First-principles data

Calculations on an additional Cl atom in a-Ti37Al27C36 (in one cell, at the most stable site, with nearby atoms Ti 2.41, Al 2.43, Ti 2.56, Ti 2.67, Ti 3.06 Å away) with DFT (r2SCAN) (remark: a learned potential made the glass) yield a lowest of the three Cl vibrational frequencies with host atoms fixed of 188 1/cm, a Cl vibrational frequency (host atoms fixed, middle of three modes) of 214 1/cm and a chlorine vibrational wavenumber in the fixed host (highest of three modes) of 275 1/cm.
With rev-vdW-DF2, we obtain for Cl(ads) on the (Al,Ni)-terminated (110) face of NiAl (lowest-energy site at a coverage of 1.4 Cl/nm²) a lowest of the three vibrational frequencies of Cl (host atoms fixed) of 81 1/cm, a middle of the three vibrational frequencies of Cl (host atoms fixed) of 100 1/cm and a ν_max(Cl) (highest of 3 modes, fixed host) of 217 1/cm.
With rev-vdW-DF2, we obtain for atomic Cl on the Ir(111) surface (1.7 Cl atoms/nm², most stable site) a lowest of the three vibrational frequencies of Cl (host atoms fixed) of 126 1/cm, a middle of the three vibrational frequencies of Cl (host atoms fixed) of 131 1/cm and a ν_max(Cl) (highest of 3 modes, fixed host) of 228 1/cm.
Calculations on Cl(ads) on the (Al,Sc)-terminated (111) face of Al3Sc (lowest-energy site at a coverage of 1.1 Cl/nm²) with rev-vdW-DF2 yield a lowest of the three vibrational frequencies of Cl (host atoms fixed) of 40 1/cm, a middle of the three vibrational frequencies of Cl (host atoms fixed) of 121 1/cm and a ν_max(Cl) (highest of 3 modes, fixed host) of 215 1/cm.